| Crystal | Symmetry | Theory | ΔHf [eV/atom] | experimental value |
|---|---|---|---|---|
| Zn3P2O8 | #2 | DFT (PBEsol) | -1.97 | Zn3P2O8 (phase not stated): formation enthalpy -2892 kJ/mol (298 K) |